First-principles data

compound, system, functional, nearest nonbonded approach of adsorbate As to surface Zn [Å], largest Δd(As-H) on adsorption [Å]
"AsH3 on hydroxylated wurtzite ZnO (10-10) with 3.0 on-top OH, 3.0 bridging OH and 3.0 co-adsorbed H2O molecules per nm²", associative (non-dissociative) adsorption at 0.75 nm⁻², r²SCAN+rVV10, 3.60, -0.005